First-principles data

With HSE06, we obtain for Ge on Zr's site next to Hf on Zr's site in monoclinic ZrO2 (space group P21/c) a metastable transition level above valence band (0/-1) of 3.95 eV, a metastable transition level below conduction band (0/-1) of 1.26 eV, a metastable transition level above valence band (-1/-2) of 3.46 eV and a metastable transition level below conduction band (-1/-2) of 1.75 eV.
With HSE06, we obtain for a F-on-O substitution adjacent to a Sr-on-Hf substitution in baddeleyite-type HfO₂ a metastable transition level above valence band (0/-1) of 0.92 eV and a metastable transition level below conduction band (0/-1) of 4.77 eV.